DFT results

Hf₈Ti₃Ta₅Al₁₂ (P6mm, #183) by r2SCAN, quasi-harmonic to first order → r2SCAN-calculated average linear thermal expansivity at T = 300 K 7.4 10⁻⁶/K, r²SCAN mean coefficient of linear thermal expansion (CLTE) between 300 and 1000 K 7.9 10⁻⁶/K, Grüneisen γ (300 K, r²SCAN) 1.42, (∂P/∂T)_V at 300 K (r2SCAN) 3.05 MPa/K
Ta2C (R-3m), (0001) surface by r2SCAN+D4 → work function 5.03 eV
CsLaTe₂ (R3̄m, #166) by r2SCAN+rVV10 → formation energy per atom -1.76 eV per atom
ordered CuGa₀.₅Al₀.₅O₂ (R3̄m, #166), temperature: 300 by r²SCAN → lattice thermal conductivity κ_L in the c direction at 300 K from the phonon BTE with the r2SCAN functional 63.66 W/m-K
FeSnSb (P4/mbm) by r²SCAN → highest magnetic moment on any atom 2.73 μB, saturation magnetization 0.48 T, Fermi-level spin polarization magnitude 17 %, energy of the lowest non-ferromagnetic order relative to the ferromagnetic state 48 meV per magnetic atom
KBa₃Sn₅SbO₁₆ (P2₁/m, #11) by r²SCAN → formation energy per atom -2.15 eV per atom
MgHf2Co2CuSb3 (P3m1) by r²SCAN → formation energy per atom -0.53 eV per atom
KMn₂FeO₆ (Cmcm, #63) by r2SCAN+U → ρ 3.56 g cm⁻³, E_hull (compound itself excluded from the hull) 5 meV/atom
MgNi2Pb (Fm-3m) by r²SCAN → calculated E_g 0.00 eV
Ca₅Sn₂Ge₂Te₃ (P4/mmm, #123) by r²SCAN → magnetic moment per atom 0.00 μ_B/atom
ZnGaGeN₃ (P2₁, #4) by r²SCAN → modulus of rigidity 106 GPa, tensile modulus 269 GPa
ordered Mg₀.₅Cd₀.₅Se₀.₂₅S₀.₇₅ (R3m, #160), temperature: 300 by Boltzmann equation in PET-MAD, on a structure that the potential relaxed and DFT didn't → average lattice thermal conductivity at 300 K from the Boltzmann transport equation with a machine-learned potential 6.95 W/m-K, lattice thermal conductivity (LTC) along the highest-LTC direction, MLFF-based BTE, 300 K 8.63 W/m-K, phonon thermal conductivity κ_ph in the direction where it is lowest, from the Boltzmann equation with an ML potential at 300 K 3.59 W/m-K, κ_L,max/κ_L,min at 300 K (MLIP, BTE) 2.40, mean lattice contribution to the thermal conductivity at 300 K with all elements monoisotopic (Boltzmann equation, machine-learnt potential) 7.14 W/m-K, average phonon broadening relative to mode frequency at 300 K from the BTE with a machine-learning force field 1.41 %